First-principles data

Ni5Al3 (space group Cmmm, orthorhombic), chemical (antisite) disorder, degree of long-range order η = 0.76, 1 for perfect order, 0 for a random alloy | DFT-PBEsol (remark: a cell changed shape, which a film might not allow) | typical distance from Al to the nearest Al 2.65 Å | typical distance from Al to the nearest Ni 2.40 Å | typical distance from Ni to the nearest Ni 2.47 Å
TiN (space group Fm-3m), randomly placed Al atoms on Ti sites, 5.8 per 100 lattice sites, or 12% of the Ti sites | DFT-PBEsol | typical distance from Al to the nearest Al 2.92 Å | typical distance from Al to the nearest Ti 2.97 Å | typical distance from Al to the nearest N 2.02 Å | typical distance from Ti to the nearest Ti 2.93 Å | typical distance from Ti to the nearest N 2.08 Å | typical distance from N to the nearest N 2.91 Å
Mo3Al (space group Pm-3n, cubic), randomly distributed Mo vacancies, defect-to-lattice-site ratio 6.2:100, corresponding to 8% of the molybdenum positions | DFT-PBEsol | typical distance from Al to the nearest Al 4.10 Å | typical distance from Al to the nearest Mo 2.68 Å | typical distance from Mo to the nearest Mo 2.44 Å
IrAl (space group Pm-3m), randomly placed Al vacancies, 6.1 per 100 lattice sites, or 12% of the Al sites | DFT-PBEsol | typical distance from Al to the nearest Al 2.92 Å | typical distance from Al to the nearest Ir 2.53 Å | typical distance from Ir to the nearest Ir 2.92 Å